Calculated properties

Calculations on the aqueous cleavage of the Si-O bond of Si(OSiH3)2F-OSiH3 (a cluster model of SiO2) by two HF (3 further explicit waters, etchant at 1 mol/L, its parts already together, associative path) with ωB97M-V/SMD//B3LYP-D4 (remark: this method missed its lab check) yield an electronic part (gas phase) of the Gibbs activation barrier at 25 °C of 2.6 kJ/mol, a continuum solvation contribution to the Gibbs energy of activation at 25 °C of -22.7 kJ/mol, a zero-point energy contribution to the Gibbs free energy of activation at 25 °C of 13.5 kJ/mol, a thermal enthalpy correction to ΔG‡ (excluding ZPE) at 25 °C of -3.9 kJ/mol and an entropy correction (-TΔS) to the Gibbs activation energy at 25 °C of 68.2 kJ/mol.
Calculations on Hf<sub>0.5</sub>Zr<sub>0.5</sub>O<sub>2</sub>:Y,Gd (antipolar Pbca, Y = 3.12% of cations, Gd = 3.12% of cations, compensating V_O = 1.56% of O sites) (relaxed lattice parameters and positions (zero stress), one Hf<sub>15</sub>Zr<sub>15</sub>YGdO<sub>63</sub> SQS, no configurational averaging) with DFT-PBEsol (remark: not checked against measurements) yield a shortest edge length of the pseudo-cubic unit cell of 5.024 Å, a length of the middle pseudocubic axis of 5.088 Å and a longest pseudocubic lattice parameter of 5.247 Å.
With HSE06 ΔSCF on r²SCAN+rVV10 geometries, we obtain for an O atom (in C5MoO5; bonded to C; one of 5 alike) of reacted Mo(CO)6 (split into C5MoO5 (on Ge) and CO (on Ge)) on bare Ge(100) p(2×2) surface with tilted dimers (adsorbate coverage of 0.78 per nm²) (remark: its lab check passed, but had no case like this; other products may be lower; less sure, as electrons probably drifted into a level that the hole pulls down) an O 1s core-electron binding energy (CEBE) from the adsorbate-free substrate's vacuum level on a scale anchored to one measured line of 537.86 eV.
Calculations on the gas-phase dissociative ionization e⁻ + In(allyl)Me → InMe + allyl⁺ + 2 e⁻ with B2GP-PLYP-D3(BJ)//ωB97X-D3(BJ) (remark: not checked against measurements) yield a thermodynamic threshold (T = 0 K) of 8.49 eV.
Calculations on the reaction CH3C(N)NC(CH)O* → CH3C(N)N* + CHCO* on Cu(111) with rev-vdW-DF2 yield a C-N bond length in the transition state (breaking bond) of 2.31 Å, a ν‡ (magnitude of the imaginary frequency, fixed slab) of 224 cm^-1, a q<sub>Bader</sub>(ads) at the TS of -1.57 e and a ZPE correction to the forward barrier of -0.09 eV.
Calculations on a B atom (in BCl2; bonded to 2 Cl, and to O of the surface) of the adsorbed product of the step O-H* + BCl3 → O-BCl2* + HCl on amorphous SiO<sub>2</sub> bearing 4.1 OH groups per square nanometer (adsorbate coverage of 0.69 per nm²) with HSE06 ΔSCF on r²SCAN+rVV10 geometries (remark: its lab check passed, but had no case like this; one small patch, and a learned potential made the glass; the surface is metastable, as it has a lower form; the product may have lower forms) yield a B 1s core-electron binding energy (CEBE) from the adsorbate-free substrate's vacuum level on a scale anchored to one measured line of 199.39 eV.
With transition-state theory on r²SCAN+rVV10, we obtain for the ligand transfer F* + CCl4 → Cl* + CFCl3, which hands Cl to a top Zn atom (originally bonded to 4 F and 1 O) on fluorinated w-ZnO(10-10) (11.9 F/nm²) (1.34 nm² slab cell) (remark: this method missed its lab check on barriers; a higher saddle may lie on the way; the surface is metastable, as it has a lower form) a log10 of the rate of passing over the activation barrier in s⁻¹ per available site, gas reactant at 1 Torr, 150 °C of 2.0, a log10 of the rate of passing over the activation barrier in s⁻¹ per available site, gas reactant at 1 Torr, 250 °C of 2.0, a log10 of the rate of passing over the activation barrier in s⁻¹ per available site, gas reactant at 1 Torr, 350 °C of 2.0, a log10(k/s⁻¹) from the adsorbed state at 150 °C of 7.2, a log10(k/s⁻¹) from the adsorbed state at 250 °C of 8.2 and a log10(k/s⁻¹) from the adsorbed state at 350 °C of 8.9.
Calculations on gaseous Mn2(CO)10 (name: dimanganese decacarbonyl) with B2GP-PLYP-D3(BJ)//ωB97X-D3(BJ) (remark: not checked against measurements; the double hybrid and the other functionals disagree; spin-contaminated) yield an electron affinity (vertical) of -1.42 eV, an electron affinity E(optimized neutral) − E(optimized anion) of 0.62 eV and an anion vertical electron detachment energy (VEDE) of 1.40 eV.
With r²SCAN on r²SCAN+rVV10 geometries, we obtain for the reaction Si-CH3 + HCl → Si-Cl + CH4 of one molecule with one Si-CH3 bond in OSG (SiCOH) with two methyl groups per three Si atoms (modeled as Si<sub>27</sub>C<sub>18</sub>O<sub>45</sub>H<sub>54</sub>) (site selected as typical, Si–C distance 1.84 Å, first shell of 3 O and 1 C for the attacked Si, 3 H and 1 Si for the leaving C, Si–C–neighbor angles 111°, 111°, 111°) (remark: not checked against measurements; the glass is a bond-switching model) a ΔE(free molecule + empty glass → pre-reaction complex) of -0.02 eV.
Calculations on Al on Ga's site with added F near the interface of amorphous SiO<sub>2</sub> on amorphous InGaZnO<sub>4</sub> (model 2) (4.1 Å into the a-InGaZnO<sub>4</sub> from interface 1) with DFT-HSE06 (remark: one site in one model; includes a wider rearrangement of the stack; not checked against measurements) yield a binding energy (positive if bound) relative to interstitial F 7.0 Å into the amorphous InGaZnO<sub>4</sub>, Fermi level at the VBM of amorphous InGaZnO<sub>4</sub> of -0.60 eV, a F dissociation energy to interstitial F 7.0 Å into a-InGaZnO<sub>4</sub>, E<sub>F</sub> at mid-gap of a-InGaZnO<sub>4</sub> of 0.11 eV and an E<sub>bind</sub> (> 0 if bound) relative to interstitial F 7.0 Å into amorphous InGaZnO<sub>4</sub>, E<sub>F</sub> at CBM (a-InGaZnO<sub>4</sub>) of 0.11 eV.
With ωB97M-V/C-PCM//B3LYP-D4, we obtain for the aqueous oxidation of the Si-H bond of Si(SiH3)2(OH)-H (a cluster model of silicon) by H2O2 (3 further explicit waters, etchant at 1 mol/L, multistep oxidation) (remark: this method missed its lab check; probably too high, as this functional overestimates saddles with a long O-O bond) a maximum Gibbs energy rise from the reactants or any minimum to a later transition state at 25 °C of 129.7 kJ/mol and a base-10 logarithm of the per-bond Eyring rate in s⁻¹ at 25 °C and an etchant concentration of 1 mol L⁻¹ of -9.9.
Calculations on an O atom (bonded to 1 In, 1 Ga and 1 Zn; 3.07 Å from the defect) at an O vacancy holding one H (charge -1; as H on metal; the missing O was bonded to 2 In and 2 Zn; nearest metals In at 1.5 Å, In at 2.1 Å, Zn at 2.5 Å, Zn at 2.6 Å and Ga at 3.9 Å) in amorphous InGaZnO4 of low density (5.24 g/cm³) with DFT-r2SCAN (remark: not checked against measurements; a learned potential made the glass; metals trap two of the electrons, and in HSE06 such forms are almost never as stable as charge +1; without the cell's charged background, about 0.2 eV higher per unit of positive charge; with the core hole its sign may differ) yield an initial-state O 1s core-level binding energy shift relative to the O average in the defect-free film of 0.35 eV and an O 1s BE shift (initial state only, same atom, defective minus pristine) of -0.28 eV.